| crystal | space group | system | theory | remark | result | expt. |
|---|---|---|---|---|---|---|
| ScSBr | C2/m, No. 12 | - | BEEF-vdW | - | lowest optical phonon frequency at Γ (imaginary shown as negative) 33.22 1/cm | - |
| ScAgSSe | Cm | - | r2SCAN | - | heat of formation -1.35 eV per atom | - |
| TaW4 | R-3m | +2% biaxial strain in the (11-20) plane | r2SCAN | without LO-TO splitting | ω_max(Γ) 202 1/cm | - |
| rhombohedral LaAlO3 | - | -1% uniaxial strain along [11-20] | DD-PBE0 | - | calculated Eg (direct) 5.403 eV | unstrained LaAlO3 (perovskite, R-3c): band gap 5.6 eV |
| HfMo2CN2 | I4mm | - | PBEsol | without LO-TO splitting | ω_max(Γ) 725 1/cm | - |
| Cu3Au-type TiIr3 | - | at 5 GPa | vdW-DF2 | - | lowest optical phonon frequency at Γ (imaginary shown as negative) 107.4 1/cm | - |
| BeZn3Te4 | I-42m, No. 121 | +1% biaxial strain in the (001) plane | OFR2 | - | volume 26.5 A^3/atom | - |
| Na2Ta2SeS3 | P3m1, No. 156 | - | r2SCAN | without LO-TO splitting | ω_max(Γ) 388 1/cm | - |
| SrMgPdGe2 | I-4m2 | +3% shear strain between [100] and [001] | HSE06 | - | calculated E_gap 0.00 eV | - |
| SrAlGaB2O7 | R3 | +3% biaxial strain in the (0001) plane, other dimensions held | HSE06 | - | mean nearest-neighbor separation 1.567 Å; minimum distance from B to its nearest neighbors 1.381 Å; largest B–ligand distance in the first coordination shell 1.382 Å | - |
| Nb2Se | P4/nmm, No. 129 | - | rVV10 | - | elastic tensor component C33 72.42 GPa; elastic tensor component C44 20.88 GPa; Poisson's ratio (Voigt–Reuss–Hill average) 0.274 | - |
| Ru2RhAl3 | Cmmm, No. 65 | on the lattice of Ru2NiAl3 | HSE06 | - | calculated E_gap 0.00 eV | - |